Computed values

wülfingite (zinc(II) hydroxide) by r2SCAN → ρ 3.15 g cm⁻³, energy above the lowest-energy combination of other phases -1 meV/atom, atomization energy per atom 3.63 eV atom⁻¹ [lab value: density = 3.03 g/cm³]
Ti2FeMnO6 (space group R3) by HSE06 → calculated E_g^dir 2.32 eV, ρ 4.77 g cm⁻³, energy above the lowest-energy combination of other phases 37 meV/atom